Simulation summary

At the HSE06 on r2SCAN geometries level, a metal with a share of the trapped electrons at an O vacancy holding one H (charge -1; with two electrons trapped on metals) in amorphous InGaZnO_x (In/Ga/Zn molar ratio 3/2/1) (remark: such values missed their lab check; a learned potential made the glass; most sites may ionize in a larger cell; some sites include a lasting rearrangement of the glass; most sites are probably less stable than at charge +1) shows an average magnitude of C_Q(⁷¹Ga) over 18 such Ga sites of 24.1 MHz, a smallest magnitude of the ⁷¹Ga quadrupole coupling constant C_Q over 18 sites where the metal is Ga of 6.2 MHz, a greatest absolute value of e²qQ/h (C_Q) for ⁷¹Ga among 18 such sites occupied by gallium of 49.0 MHz, a std. dev. (1σ) of abs(C_Q) for ⁷¹Ga over 18 sites where the atom is Ga of 11.8 MHz, a ⁷¹Ga mean absolute C_Q over 13 sites bonded to 3 O of 25.2 MHz and a ⁷¹Ga mean absolute C_Q over 3 sites bonded to 4 O of 11.6 MHz.
At the HSE06 on r2SCAN geometries level, a metal with a share of the trapped electrons at interstitial H (charge -1; with two electrons trapped on metals) in amorphous Ga-Zn oxide (Ga:Zn = 5:1) (remark: such values missed their lab check; a learned potential made the glass; some sites may ionize in a larger cell; some sites aren't minima in HSE06; most sites include a lasting rearrangement of the glass) shows an average magnitude of C_Q(⁷¹Ga) over 57 such Ga sites of 28.3 MHz, a smallest magnitude of the ⁷¹Ga quadrupole coupling constant C_Q over 57 sites where the metal is Ga of 16.0 MHz, a greatest absolute value of e²qQ/h (C_Q) for ⁷¹Ga among 57 such sites occupied by gallium of 43.2 MHz, a std. dev. (1σ) of abs(C_Q) for ⁷¹Ga over 57 sites where the atom is Ga of 5.9 MHz, a ⁷¹Ga mean absolute C_Q over 49 sites bonded to 3 O of 28.2 MHz and a ⁷¹Ga mean absolute C_Q over 8 sites bonded to 4 O of 28.8 MHz.
At the HSE06 on r2SCAN geometries level, the nearest metal to an H on metal at interstitial H (charge -1) in amorphous InGaZnO_x (In/Ga/Zn molar ratio 1/4/1) (remark: such values missed their lab check; a learned potential made the glass; some sites include a lasting rearrangement of the glass; most sites probably have a lower form) shows a greatest absolute value of e²qQ/h (C_Q) for ⁷¹Ga among 21 such sites occupied by gallium of 32.5 MHz, a std. dev. (1σ) of abs(C_Q) for ⁷¹Ga over 21 sites where the atom is Ga of 6.5 MHz, a mean ⁷¹Ga NQCC magnitude C_Q, averaged over the 7 sites bonded to 3 O and 1 H of 18.2 MHz, a mean ⁷¹Ga NQCC magnitude C_Q, averaged over the 10 sites bonded to 4 O and 1 H of 21.1 MHz and a mean ⁷¹Ga NQCC magnitude C_Q, averaged over the 4 sites bonded to 5 O and 1 H of 18.9 MHz.
According to LAK on r2SCAN geometries, a metal with a share of the trapped electrons at interstitial H (charge -1; with two electrons trapped on metals) in underdense amorphous InGaZnO4 of density 4.75 g/cm³ (remark: such values missed their lab check; a learned potential made the glass; some sites may ionize in a larger cell; some sites aren't minima in HSE06; most sites include a lasting rearrangement of the glass; most sites are probably less stable than at charge +1) has an average magnitude of C_Q(⁷¹Ga) over 6 such Ga sites of 20.8 MHz, a smallest magnitude of the ⁷¹Ga quadrupole coupling constant C_Q over 6 sites where the metal is Ga of 17.3 MHz, a greatest absolute value of e²qQ/h (C_Q) for ⁷¹Ga among 6 such sites occupied by gallium of 25.0 MHz and a std. dev. (1σ) of abs(C_Q) for ⁷¹Ga over 6 sites where the atom is Ga of 3.2 MHz.
According to HSE06 on r2SCAN geometries, the nearest metal to an H on metal at an O vacancy holding two H (charge 0) in amorphous InGaZnO_x (In/Ga/Zn molar ratio 2/3/1) (remark: such values missed their lab check; a learned potential made the glass; some sites include a lasting rearrangement of the glass) has an average magnitude of C_Q(⁷¹Ga) over 9 such Ga sites of 19.2 MHz, a smallest magnitude of the ⁷¹Ga quadrupole coupling constant C_Q over 9 sites where the metal is Ga of 7.1 MHz, a greatest absolute value of e²qQ/h (C_Q) for ⁷¹Ga among 9 such sites occupied by gallium of 30.1 MHz and a std. dev. (1σ) of abs(C_Q) for ⁷¹Ga over 9 sites where the atom is Ga of 7.0 MHz.
According to LAK on r2SCAN geometries, a metal with a share of the trapped electrons at an O vacancy (charge 0) in amorphous Ga-Zn oxide (Ga:Zn = 1:5) (remark: such values missed their lab check; a learned potential made the glass) has an average magnitude of C_Q(⁷¹Ga) over 17 such Ga sites of 18.6 MHz, a smallest magnitude of the ⁷¹Ga quadrupole coupling constant C_Q over 17 sites where the metal is Ga of 9.8 MHz, a greatest absolute value of e²qQ/h (C_Q) for ⁷¹Ga among 17 such sites occupied by gallium of 30.7 MHz and a std. dev. (1σ) of abs(C_Q) for ⁷¹Ga over 17 sites where the atom is Ga of 5.6 MHz.
According to r2SCAN meta-GGA, the nearest metal to an H on metal at interstitial H (charge -1) in amorphous InGaZnO_x (In/Ga/Zn molar ratio 1/2/1) (remark: such values missed their lab check; a learned potential made the glass; most sites include a lasting rearrangement of the glass; most sites probably have a lower form) has an average magnitude of C_Q(⁷¹Ga) over 15 such Ga sites of 21.9 MHz, a smallest magnitude of the ⁷¹Ga quadrupole coupling constant C_Q over 15 sites where the metal is Ga of 3.7 MHz, a greatest absolute value of e²qQ/h (C_Q) for ⁷¹Ga among 15 such sites occupied by gallium of 34.2 MHz, a std. dev. (1σ) of abs(C_Q) for ⁷¹Ga over 15 sites where the atom is Ga of 8.8 MHz, a mean ⁷¹Ga NQCC magnitude C_Q, averaged over the 7 sites bonded to 3 O and 1 H of 21.2 MHz and a mean ⁷¹Ga NQCC magnitude C_Q, averaged over the 8 sites bonded to 4 O and 1 H of 22.4 MHz.
According to HSE06 on r2SCAN geometries, a metal with a share of the trapped electrons at an O vacancy holding one H (charge -1; with two electrons trapped on metals) in amorphous In-Ga-Zn oxide (In:Ga:Zn = 2:1:3) (remark: such values missed their lab check; a learned potential made the glass; most sites may ionize in a larger cell; some sites include a lasting rearrangement of the glass; most sites are probably less stable than at charge +1) has an average magnitude of C_Q(⁷¹Ga) over 6 such Ga sites of 19.4 MHz, a smallest magnitude of the ⁷¹Ga quadrupole coupling constant C_Q over 6 sites where the metal is Ga of 15.2 MHz, a greatest absolute value of e²qQ/h (C_Q) for ⁷¹Ga among 6 such sites occupied by gallium of 26.4 MHz and a std. dev. (1σ) of abs(C_Q) for ⁷¹Ga over 6 sites where the atom is Ga of 4.3 MHz.